amorphous In-Ga-Zn oxide (In:Ga:Zn = 5:1:6), O atom (bonded to 2 In and 2 Zn; 3.59 Å from the defect) at an O vacancy (charge +2; the missing O was bonded to 2 In and 2 Zn; nearest metals Zn at 2.0 Å, Zn at 2.4 Å, In at 2.4 Å, In at 2.7 Å and Zn at 3.0 Å)
functional: LAK on r2SCAN geometries
remark: such values missed their lab check; a learned potential made the glass
quadrupole coupling C_Q of ¹⁷O: 2.32 MHz